Computed values

optB88-vdW//rev-vdW-DF2 predicts that the elementary step Ru(acac)2* → Ru(CH<sub>3</sub>C(O)CHC(CH<sub>2</sub>)O)(acac)* + H* over Ru(0001) (acac: acetylacetonate) (remark: the same calculation in rev-vdW-DF2 missed its lab check) has an activation energy from the adsorbed reactant of 0.32 eV. r2SCAN+rVV10//rev-vdW-DF2 gives the surface reaction MoH(CO)_ads → Mo(CO)_ads + H_ads on single-crystal Mo(110) (remark: the same calculation in rev-vdW-DF2 missed its lab check) an activation energy from the adsorbed reactant of 0.46 eV. optB88-vdW//rev-vdW-DF2 gives the surface reaction CH<sub>2</sub>CCH_ads → CH<sub>2</sub>CC_ads + H_ads on single-crystal Ir(211) (remark: the same calculation in rev-vdW-DF2 missed its lab check) an activation energy from the adsorbed reactant of 0.53 eV. rev-vdW-DF2 predicts that breakdown of CCHCHCO already adsorbed on rhodium (211) into CHCHC* and CO* (remark: this method missed its lab check) has an activation energy from the adsorbed reactant of 0.23 eV.